Calculated properties

AuRu4Sc5(110) surface (space group #123), 9.1 Å thin film
functional: HSE06
vacuum work function: 3.96 eV

SnAg2, thin film exposing the (100) face, approximately 7 Å thick, with Bi on the outermost Sn sites
functional: HSE06
vacuum work function: 4.24 eV

Hg2Rb4O(010) surface (space group #12), 4.2 Å thin film
functional: PBEsol
vacuum work function: 2.10 eV

TaHf2Se6 (space group #148), 2D sheet, 4 ML
functional: HSEsol
vacuum work function: 5.02 eV

ScY3Mg2(101) surface (space group #123), 13.9 Å thin film
functional: v2-sregTM
remark: doubtful: the cells may differ in a second way, such as a distortion that only some of them made, so their differences needn't come from the stated change
vacuum work function: 3.34 eV

CrMo4V8(100) surface (space group #12), 8.5 Å thin film
functional: HSE03
vacuum work function: 3.89 eV

Sc5C(11-20) surface (space group #166), 9.8 Å thin film
functional: r2SCAN
vacuum work function: 3.08 eV

PtTaS2Se2, chlorine dopant on a selenium site (ClSe) (next to 2 Pt and 1 Ta) in a sheet, doped with 12.5% chlorine
functional: HSE06
vacuum work function: 5.06 eV